Computed values

C₂H₄ adsorption on Si(100)-2×1 with a single Cl on each atom of every dimer, not dissociated, surface concentration 0.85E14 cm-2 by r2SCAN+rVV10 (remark: at best metastable, as a reacted form is lower in r2SCAN+rVV10) -> minimum non-bonding separation of adsorbate H from surface Cl 3.04 Å, largest C-H bond length change, adsorbed minus free molecule -0.001 Å, maximum change in C–C bond length upon adsorption 0.000 Å